Simulation summary

| compound | symmetry | theory | result |
|---|---|---|---|
| Ra2PoSe2 | I4/mmm | r²SCAN+rVV10 | average Bader volume per Ra atom 32.6 Å3; average Bader volume per Po atom 47.8 Å3; average Bader volume per Se atom 37.5 Å3 |
| Rb₅BiO₄F₂ | Amm2 | r²SCAN+rVV10 | volume 22.9 Å³/atom |